DFT results

trifluorosulfonium tetrafluoroborate in I222, element: S
functional: BSE on r²SCAN
E<sub>CBM</sub> − E<sub>peak</sub> for the first S K-edge XANES peak (BSE): 8.2 eV
S K-edge XLD: 0.99 Mb